When C6H8Al2O4 (P-1) (uniaxial [001] strain of +2%, laterally clamped) is calculated with rVV10, the mean electron effective mass is 0.83 electron masses.
We ran GLLB-SC on SiP2O6F2 (P-3) and found that its mean electron effective mass is 0.61 electron masses.
We ran DFT-PBEsol on In3GaAl3P7 (R3m) (-1% equibiaxial strain in (0001)) and found that its mean electron effective mass is 0.36 electron masses.
We ran DFT-r2SCAN on orthorhombic Bi2Se3 (-0.75% equibiaxial strain in (001)) and found that its mean electron effective mass is 0.30 electron masses. Experiment gives unstrained Bi2Se3 (R-3m) an electron mass of 0.16 m_e (density-of-states, from transport, extrapolated to band edge).
We ran DFT-PBEsol on YNiSb (F-43m) (-0.8% biaxial strain in the (001) plane) (remark: doubtful: the gap is so narrow that the bands may be inverted) and found that its mean electron effective mass is 0.77 electron masses.
When KMgBiI6 (P312) (at 3 GPa) is calculated with PBEsol+D3(BJ), the mean electron effective mass is 0.55 electron masses.
When a freestanding sheet of Hf4ZrSe10 is calculated with DFT-r2SCAN (remark: doubtful: the result may have an error that comes from the set-up or the analysis), the mean electron effective mass is 0.38 electron masses.
We ran DFT-HSE06 on La2Te2HF (P-6m2) and found that its mean electron effective mass is 0.29 electron masses.
When SrNiCl6 (R-3) is calculated with M06-SX, the mean electron effective mass is 2.00 electron masses.
We ran DFT-PBEsol on NiGeF4 (C2/c) (remark: doubtful) and found that its mean electron effective mass is 2.89 electron masses.
We ran rVV10 on C10Br8N2 (P21/c) and found that its mean electron effective mass is 2.02 electron masses.
When Sr2Ta2O7 (Cmc21) is calculated with DFT-PBEsol, the mean electron effective mass is 0.68 electron masses.
We ran DFT-r2SCAN on Cu6NbVTe8 (P-4m2) and found that its mean electron effective mass is 1.28 electron masses.
We ran DFT-PBEsol on K2CdSiS4 (I-42m) and found that its mean electron effective mass is 0.29 electron masses.
When MgSn2Cl6 (C2/m) is calculated with rev-vdW-DF2, the mean electron effective mass is 0.62 electron masses.
We ran DFT-PBEsol on BaSr2MgSb2O (I4mm) and found that its mean electron effective mass is 0.12 electron masses.
We ran DFT-PBEsol on LaTaO4 (Pbca) and found that its mean electron effective mass is 0.52 electron masses.
We ran r2SCAN+rVV10 on Nb9AsO25 (P4/n) and found that its mean electron effective mass is 1.01 electron masses.
When beta-Zn2V2O7 (C2/m) (-3% biaxial strain in the (001) plane) is calculated with DFT-r2SCAN, the mean electron effective mass is 1.42 electron masses.
When ZnLuAlTe4 (I-4) is calculated with BEEF-vdW, the mean electron effective mass is 0.46 electron masses.
We ran DFT-PBEsol on Li2InICl2 (I-42m) and found that its mean electron effective mass is 0.48 electron masses.
We ran GLLB-SC on Na2InBiI6 (R3) (-0.5% equibiaxial strain in (0001)) and found that its mean electron effective mass is 0.85 electron masses.
We ran vdW-DF on LaAuS2 (Pnnm) and found that its mean electron effective mass is 0.48 electron masses.
When ZnTiCl6 (Fm-3m) is calculated with TASK (remark: doubtful), the mean electron effective mass is 2.52 electron masses.
When CuMgAlSe3 (Cm) is calculated with AM05, the mean electron effective mass is 0.14 electron masses.
We ran MGGAC on C18H16Cl2N4O2S2 (P-1) (remark: doubtful) and found that its mean electron effective mass is 2.94 electron masses.
We ran optB86b-vdW on CsCdCoH6 (P312) (pressurized to 3 GPa) and found that its mean electron effective mass is 1.07 electron masses.
When Ge2CdBr6 (P-31m) is calculated with r2SCAN+rVV10, the mean electron effective mass is 0.44 electron masses.
We ran DFT-PBEsol on Ba3SrNb2O9 (P-3m1) (remark: doubtful: the result may have an error that comes from the set-up or the analysis) and found that its mean electron effective mass is 0.76 electron masses.
We ran DFT-r2SCAN on CsYCl2Br2 (R3m) (remark: doubtful) and found that its mean electron effective mass is 2.00 electron masses.
When NiPdSn2S6 (Cm) is calculated with optB88-vdW, the mean electron effective mass is 0.45 electron masses.
We ran DFT-r2SCAN on Na2CdPbO4 (P2/m) and found that its mean electron effective mass is 0.31 electron masses.